DFT results

Q: What does PBEsol give for MnNiTe2 (11-20) [R-3m] (5.7 Å thick film)?
A: The γ_surf is 0.66 J/m².

Task: estimate the PBE result for ordered Ga0.6Al0.4P (11-20) [R3m] (5.8 Å thick film).
Answer: calculated VBM–CBM gap 0.56 eV

Task: estimate the HSE03 result for the (0001) surface of ilmenite NiTiO3 [R-3] (18.1 Å film) (remark: not the ground state).
Answer: total magnetic moment per atom 0.40 μB per atom

Task: estimate the PBEsol result for a neutral silicon vacancy (site 1 of 2) in ordered Ge0.25Si0.75O2 [Immm] (supercell size: 48 atoms, reference: pure elements).
Answer: formation enthalpy 14.49 eV

Task: estimate the SCAN result for Sb substituting for S in cinnabar (HgS) [P3221] (1 in 12).
Answer: total spin magnetic moment of the cell 1 Bohr magnetons and largest local spin magnetic moment μ_spin 0.262 Bohr magnetons

Q: What does MACE-MPA-0 (machine-learned potential) give for Ir2PtAl4 [C2/m]?
A: The average volume per atom is 17.6 Å^3/atom.

Task: estimate the rev-vdW-DF2 result for Ge2BiSb3Te8 [Pm].
Answer: mean interlayer distance 13.79 Å

Task: estimate the r2SCAN result for InGaS3 [R3c].
Answer: average volume per atom 20.2 Å^3/atom

Task: estimate the PBE result for NaAgSc2Te3Se [P4/mmm].
Answer: heat of formation -0.89 eV per atom

Q: What does PBE give for Ga2AlAs3 [Imm2]?
A: The lattice parameter along the a axis is 4.076 Å, the unit-cell parameter b is 12.21 Å and the c lattice constant is 5.750 Å.

Task: estimate the PBE result for ordered LiTa0.5Nb0.5O3 [R3].
Answer: average volume per atom 10.8 Å^3/atom

Q: What does PBEsol give for hcp Ni (0001) (10.2 Å thick film) (remark: doubtful: it includes the strain energy of another functional's geometry)?
A: The γ_surf is 2.23 J/m².
When Ni (Fm-3m) is measured, the mean surface energy is 2.28 J/m² (solid-vapor surface).

Q: What does r2SCAN give for PbSnSe2 (11-20) [R-3m] (17.3 Å thick film)?
A: The average nearest-neighbor distance ⟨dNN⟩ is 2.815 Å, the slab thickness between the outermost nuclei is 15.46 Å and the shortest interatomic contact is 2.761 Å.

Q: What does PBEsol give for Y2Pd2Pb (100) [P4/mbm] (7.7 Å thick film)?
A: The γ_surf is 1.33 J/m².

Q: What does PBEsol give for a neutral Cr vacancy in a sheet of GeCrTe3 (30-atom cell) (remark: doubtful: the moment doesn't fit the electron count, so bands are partly filled on this k-mesh)?
A: The total spin magnetic moment of the cell is 13 Bohr magnetons and the largest local spin magnetic moment μ_spin is 2.960 Bohr magnetons.

Task: estimate the PW91 result for a silver substitutional on magnesium in ordered Mg0.5Zn0.5Sn0.5Ge0.5O3 [R3] (substituted fraction x = 1/4).
Answer: total spin magnetic moment of the cell 1 Bohr magnetons and largest local spin magnetic moment μ_spin 0.416 Bohr magnetons